DFT results

silanol-terminated alpha-cristobalite SiO2 (101) surface, 4.9 OH nm⁻², all single silanols, etch step (*O)3Si(OH) + HF(g) → (*O)3SiF + H2O(g) (HF replacing OH, with a neighbouring group of the surface as the proton's relay), 1.63 nm² surface cell
functional: r2SCAN+rVV10
transition-state Bader charge of the reacting Si atom: 3.36 e
transition-state Bader charge of the reacting F atom: -0.86 e